DFT results

Al$_4$WO$_8$ in P2$_1$/c / HSE06 / calculated smallest direct gap: 1.01 eV / volumetric mass density: 5.93 g cm⁻³ / energy relative to competing phases: 47 meV/atom
W$_2$O$_5$I$_2$ in C2/c / r2SCANh / calculated smallest direct gap: 1.08 eV / calculated fundamental gap including spin–orbit effects: 0.78 eV / volumetric mass density: 6.35 g cm⁻³ / energy relative to competing phases: 13 meV/atom
LaCrS3 in Pnma / r2SCAN / transport spin polarization for the optimal current direction: 0.00 % / maximum altermagnetic splitting ΔE$_{max}$: 0.00 eV / average AM spin splitting: 0.000 eV / energy of the lowest non-altermagnetic order relative to the lowest altermagnetic order: 0.0 meV per magnetic atom
K4FeTe3 in Pnma / r2SCAN / volumetric mass density: 3.02 g cm⁻³ / energy relative to competing phases: 25 meV/atom / cohesion energy: 2.83 eV atom⁻¹